First-principles data

Q: What does HSE06 give for the O-site F dopant in amorphous InGaZnO (In/Ga/Zn = 1/2/1) (at an O site with original Ga–O bond lengths of 1.82, 1.85 and 2.09 Å) (remark: a learned potential made the glass; not checked against measurements; one site in one model)?
A: The energy change on filling the oxygen vacancy from ½F2 (charge 0 before and +1 after, Fermi level at the conduction band edge, negative if favourable) is -3.82 eV and the energy change on filling the oxygen vacancy from ½F2 (charge +2 before and +1 after, Fermi level at the conduction band edge, negative if favourable) is -4.98 eV.

Task: estimate the r²SCAN+rVV10 with HSE06 band edges result for a molybdenum interstitial defect (Mo_i) in zinc-blende aluminum antimonide (remark: a lower state may be missing; spin-orbit coupling matters here, and is left out; less sure for a partly filled d or f shell).
Answer: (0/+1) donor level above the valence band 0.58 eV and (0/+1) donor level below the conduction band 1.18 eV

Q: What does CCSD(T)//ωB97X-D3(BJ) give for gaseous RuClBr2 (name: dibromochlororuthenium) (remark: not checked against measurements; a ground state's spin is unsure)?
A: The adiabatic ionisation energy is 9.19 eV.

Q: What does PBE0-D3(BJ) give for the gas-phase reaction Al(CH3CH(CH2)CH3)2I → Al(CH3CH(CH2)CH3)(CH3)I + CH3CHCH2?
A: The abs(ν_imag) at the TS is 465 cm⁻¹, the C···C distance in the TS, breaking bond is 2.132 Å, the transition-state Al–C bond length for the bond being broken is 2.004 Å and the Al-C bond length in the transition state (forming bond) is 2.119 Å.